Computed values

BaRu2O8 (C2/m) by DFT-LDA -> net spin moment 0.16 μ_B/atom
La3Cr2N6 (I4/mmm) by DFT (PBEsol) (remark: doubtful) -> net spin moment 0.00 μ_B/atom